Q: What does MACE-MPA-0 (machine-learned potential) give for the (010) surface of HfTi2SiO8 (Cmm2) (9.7 Å film)?
A: The surface energy per unit area is 0.84 J m-2.

Task: estimate the r2SCAN result for the (010) surface plane of Co2PtNi3 intermetallic (Amm2) (7.7-Å-thick slab).
Answer: calculated bandgap energy 0.00 eV

Task: estimate the r2SCAN+rVV10 result for a neutral Se-on-S antisite defect (site 2 of 4) in Pb4S3Se (P-1) (32-atom supercell, elemental reference states).
Answer: defect formation enthalpy ΔH_f 0.16 eV

Q: What does LDA give for a neutral La-on-Cu antisite defect (4-fold site) in CaLa2Cu4Si4 (calcium lanthanum copper silicide) (Immm) (33 atoms per supercell)?
A: The density of electronic states g(E) within roughly 0.4 eV on either side of the Fermi level is 0.480 states/eV per atom.

Q: What does r2SCAN give for the (010) surface plane of Rb2LiAs (rubidium lithium arsenide) (Cmcm) (12.3-Å-thick slab) (remark: doubtful: it includes the strain energy of another functional's geometry)?
A: The surface energy per unit area is 0.61 J m-2.

Q: What does HSE06 give for MgRhZn intermetallic (Pm)?
A: The density of electronic states g(E) within roughly 0.4 eV on either side of the Fermi level is 0.207 states/eV per atom.

Q: What does MS1 give for a neutral Ge vacancy in CrGeO4 (I4_1md) (36-atom supercell, elemental reference states) (remark: doubtful: it includes the strain energy of another functional's geometry)?
A: The defect formation enthalpy ΔH_f is 8.60 eV.

Task: estimate the PBEsol result for the (110) surface of V3Ni2 (I4/mmm) (5.3 Å film).
Answer: surface energy per unit area 2.98 J m-2

Task: estimate the HSE12 result for a sheet of Hf2SnSe6 (P-31m) (3 layers).
Answer: calculated bandgap energy 1.00 eV

Q: What does SOGGA give for Be substituting for Pt in Pt2B (P63/mmc) (1 in 16) (remark: doubtful: it includes the strain energy of another functional's geometry)?
A: The substitution energy is 0.22 eV.

Task: estimate the Stillinger-Weber (force field) result for CdHg3Se3Te (R3m).
Answer: G_H 19.70 GPa, modulus of elasticity (Hill average) 52.17 GPa, elastic stiffness coefficient c11 77.88 GPa, elastic stiffness coefficient c12 36.12 GPa, elastic stiffness coefficient c13 33.80 GPa and elastic stiffness coefficient c33 81.30 GPa

Q: What does HSE06 give for the (10-10) surface of Zr3In (P63/mmc) (10.8 Å film) (remark: doubtful: it includes the strain energy of another functional's geometry)?
A: The surface energy per unit area is 1.83 J m-2.